Calculated properties

formula & system & theory & remark & result \\
\hline
[WO$_2$(H$_3$SiO$_4$)(OH)(H$_2$O)$_2$](aq) ⇌ [WO$_3$(H$_3$SiO$_4$)]⁻(aq) + 2 H$_2$O + H⁺(aq) & ligand, in any protonation state: silicate & r2SCAN-D4/SMD//B3LYP-D4 with 12 explicit outer waters & the same calculation in ωB97M-V/SMD missed its lab check; the method's mean absolute error on like measurements is 2.6 log units & −log K$_a$ at 25 °C 1.1 \\
the gas-phase reaction AlCl3(CO) → AlCl3 + CO & - & ωB97M-V//PBE0-D3(BJ) & this method missed its lab check & BDE_298 45.3 kJ/mol; Gibbs free energy of reaction at 298 K and 1 bar 5 kJ/mol; Gibbs free energy of reaction at 500 K and 1 bar -24 kJ/mol; Gibbs free energy of reaction at 700 K and 1 bar -52 kJ/mol \\
gaseous AlI⁺ & doublet, cation of: aluminium monoiodide & ωB97X-D3(BJ) & - & internuclear separation R(Al–I) 2.377 Å \\
low-density amorphous InGaZnO$_4$ (4.75 g/cm³) & O atom (bonded to 1 In, 1 Ga and 1 Zn; 2.68 Å from the defect) at an O vacancy (charge +2; the missing O was bonded to 1 In and 2 Ga; nearest metals In at 2.0 Å, Ga at 2.7 Å, Ga at 3.0 Å, Ga at 3.2 Å and Ga at 3.7 Å) & HSE06 on r2SCAN geometries & such values missed their lab check; a learned potential made the glass; includes a lasting rearrangement of the glass & ¹⁷O NMR quadrupolar coupling parameter C_Q 3.89 MHz \\
SiH-Si + OH⁻ reaction in water (Si-Si dimer bond cleavage, H-capped nine-atom Si(100) cage model of silicon) & 1 M etchant, 3 more waters treated explicitly, associative channel & r2SCAN-D4/SMD//B3LYP-D4 & this method missed its lab check & Gibbs energy of activation at 25 °C taken as the largest increase from the reactants or any preceding minimum 48.5 kJ/mol; log₁₀(k$_{TST}$/s⁻¹) per bond (25 °C, [etchant] = 1 M) 4.3 \\
a-InGaZnO (In:Ga:Zn = 10:1:1) & In atom (neighbours O at 2.12, 2.13, 2.15, 2.19 and 2.37 Å; nearest metal In at 3.38 Å; 2.23 Å from the defect) at an O vacancy (charge +1; the missing O was bonded to 3 In; nearest metals In at 1.7 Å, In at 2.2 Å, In at 2.3 Å, In at 3.2 Å and In at 3.6 Å) & HSE06 on r2SCAN geometries & not checked against measurements; a learned potential made the glass; this method's Ga and In couplings were 30 to 70% too small in two measured radicals; the isotropic part lacks core polarization; this form is never the stable one in HSE06 & isotropic part of the ¹¹⁵In hyperfine tensor 237 MHz; smallest-magnitude principal value of the ¹¹⁵In hyperfine tensor 219 MHz; intermediate-magnitude principal value of the ¹¹⁵In hyperfine tensor 220 MHz; largest-magnitude eigenvalue of the In-115 hyperfine matrix 273 MHz \\
a-InGaZnO (In:Ga:Zn = 1:3:2) & O atom (bonded to 1 In and 2 Zn at 1.88 to 2.12 Å), undefected host, quenched structure no. 2 & r2SCAN with semicore states & such values missed their lab check; a learned potential made the glass & ¹⁷O NMR quadrupolar coupling parameter C_Q 6.00 MHz \\
gaseous SiH3(iBu) & name: isobutylsilane & ωB97X-D3(BJ) & - & Si Hirshfeld charge 0.30 e; Hirshfeld atomic charge of each terminal H bound to the Si centre -0.08 e; Hirshfeld charge on the isobutyl ligand -0.05 e \\